Simulation summary

| Crystal | Symmetry | Case | Functional | Remark | Result |
|---|---|---|---|---|---|
| Si36N22C28H54 model of a-SiCN:H at 39 at% H | - | reaction Si-H + H2S → Si-SH + H2 of one molecule with one Si-H bond, at one 1.5 Å bond picked for a low product, with the attacked Si bonded to 1 H, 1 N and 2 C, and the leaving H to 1 Si | r2SCAN+rVV10 | this method missed its lab check on reaction energies; the glass is a bond-switching model | reaction energy ΔE (from the isolated molecule and bare glass, byproduct released as gas, negative if favorable) -0.83 eV |
| Pca2₁ Hf0.5Zr0.5O2 with an uncompensated oxygen-vacancy concentration of 3.12% of the O sublattice | - | no applied stress, Hf16Zr16O62 quasirandom supercell (one configuration), homogeneous reversal via polar-spacer layer interchange | DFT-PBEsol | the same calculation in r2SCAN+rVV10 missed its lab check; real films switch at far lower fields | intrinsic coercive field from max. dE/dP along the path, forward switching 15.0 MV/cm; intrinsic coercive field from the maximum slope of the switching path, backward 11.3 MV/cm |
| the gas-phase dissociative electron attachment e⁻ + CHF2 → CF2 + H⁻ | - | - | CCSD(T)//ωB97X-D3(BJ) | not checked against measurements | Eth (thermochemical, 0 K) 1.94 eV |
| Hf(OEt)4 adsorbed on bare TiN(100) | - | undissociated, 0.56 molecules/nm² | rev-vdW-DF2 | - | shortest bond from adsorbate Hf to surface N 1.99 angstrom |
| the reaction CH3I* → CH3* + I* on Si-terminated TiSi(210) (axes b < c < a) | - | - | RPBE//rev-vdW-DF2 | - | forward barrier Ea,fwd, referenced to the adsorbed reactant 0.96 eV; transition-state energy referenced to the vapour-phase reactant 0.63 eV |
| gas-phase dissociative ionization e⁻ + InMe2(NC4H8) → InMe2⁺ + NC4H8 + 2 e⁻ | - | ligand: pyrrolidino | r2SCAN-D4//ωB97X-D3(BJ) | not checked against measurements | Eth (thermochemical, 0 K) 8.26 eV |
| In-Zn-O in the amorphous phase (In:Zn at. ratio 2:1) | - | In atom (neighbours O at 2.07, 2.08, 2.23, 2.25, 2.43 and 2.59 Å; nearest metal In at 3.29 Å; 5.42 Å from the defect) at an O vacancy (charge +1; the missing O was bonded to 3 In; nearest metals In at 1.8 Å, In at 2.3 Å, In at 3.4 Å, In at 3.6 Å and In at 3.7 Å) | DFT (r2SCAN) | a learned potential made the glass; it may ionize in a larger cell; this form is never the stable one in HSE06 | s-orbital spin population in the atom's PAW sphere 0.004 electrons; p-orbital spin population in the atom's PAW sphere 0.003 electrons; net spin of d character in the atom's projector augmented-wave sphere 0.001 electrons |
| non-crystalline InGaZnO4 | - | O atom (bonded to 1 In, 1 Ga and 2 Zn; 3.81 Å from the defect) at interstitial H (charge +1; as a hydroxyl; nearest metals Ga at 2.5 Å, Zn at 2.5 Å, Zn at 2.7 Å, Ga at 2.8 Å and Ga at 3.0 Å) | DFT (r2SCAN) | such values missed their lab check; a learned potential made the glass; includes a lasting rearrangement of the glass | ¹⁷O NMR quadrupolar coupling parameter C_Q 2.78 MHz; asymmetry parameter of the nuclear quadrupole interaction 0.45 |
| wurtzite BeO alloyed with Mg at 25% of the cation sites | - | unstressed, disorder represented by a single Be36Mg12O48 quasirandom cell | DFT (LDA) | not checked against measurements | clamped static relative permittivity perpendicular to the c axis 7.34; static dielectric tensor component ε33 at fixed strain 8.86; basal-plane high-frequency permittivity ε∞,11, 3 ∥ c 3.09; high-frequency relative permittivity ε∞ along c 3.14 |
| the reaction Rh(CH3)Cl2* + H* → RhCl2* + CH4* on Al/Rh-terminated RhAl(110) | - | - | harmonic transition-state theory on r2SCAN+rVV10//rev-vdW-DF2 | the same calculation in rev-vdW-DF2 missed its lab check on barriers | log10(kf/s⁻¹) at 200 °C, per site at unit coverages 5.4; log10(kf/s⁻¹) at 300 °C, per site at unit coverages 6.8; log10(kf/s⁻¹) at 400 °C, per site at unit coverages 7.8; log10 of the reverse rate coefficient in s⁻¹ per surface site at 300 °C, for unit coverages of the reacting species 1.8 |
| HfZrO4 | Pc | Cu on Hf's site, polar orthorhombic phase, Hf and Zr in alternate (001) planes, charge -2, spin 1/2, about C1 symmetry, nucleus: O with 2 Zr at 2.12 to 2.26 Å and 2 Hf at 2.13 to 2.25 Å, 4.45 Å from the atom with the most spin | hybrid DFT (HSE06) | - | principal component of A(¹⁷O) with the smallest absolute value -0.83 MHz; intermediate-magnitude principal value of the ¹⁷O hyperfine tensor -0.84 MHz; ¹⁷O HFC principal value Aii (greatest in magnitude) -2.87 MHz; A_iso^core(¹⁷O) 0.45 MHz |
| germanium | Fd-3m, cubic | under (110)[1-10] shear, all other stress components relaxed | DFT (r2SCAN) | - | G (small strain) 40 GPa |
| In-Ga-Zn oxide (amorphous, 1:3:2 metal atomic ratio) | - | O atom (bonded to 2 In and 1 Ga; 2.20 Å from the defect) at interstitial H (charge -1; as a hydroxyl; nearest metals Ga at 2.4 Å, Zn at 2.7 Å, Ga at 2.9 Å, In at 3.1 Å and In at 3.2 Å) | DFT (r2SCAN) | such values missed their lab check; a learned potential made the glass; metals trap two of the electrons, and in HSE06 such forms are almost never as stable as charge +1; includes a lasting rearrangement of the glass | ¹⁷O NMR quadrupolar coupling parameter C_Q 5.59 MHz; asymmetry parameter of the nuclear quadrupole interaction 0.15 |
| bare Co(0001) | - | ordered monolayer of the alcohol C8H18O (R-OH → RO* + ½ H2, R = octyl), 4.76 molecules per nm², 1 per cell | rev-vdW-DF2 | this kind of calculation missed its lab check; such tilts were far too large | cant angle of the chains from the surface normal 36 ° |
| suspended 6-cation-layer-thick TiO2 membrane cut parallel to the (112) plane of anatase (I41/amd) | - | 3 H2O adsorbed on each surface per 29 Å² cell | one-shot HSE06 on r2SCAN+rVV10 orbitals and geometries | not checked against measurements; these methods wrongly put other TiO2 phases below rutile | excess energy over bulk rutile (space group P42/mnm) and isolated H2O at 0 K -230.4 meV per cation; E_bulk(parent crystal) − E_bulk(rutile, P42/mnm) -90.5 meV per cation |
| titanium trialuminide | I4/mmm, tetragonal | W substitutional on Al, lowest-energy inequivalent site, rich limits bounded by the elemental phases or spontaneous vacancy formation, competing compounds not considered | PBEsol on r2SCAN geometries | not checked against measurements | defect formation energy of dissolved W, Ti-rich chemical potentials, bulk W reference 0.73 eV; defect formation energy of dissolved W, Al-rich chemical potentials, bulk W reference 1.27 eV |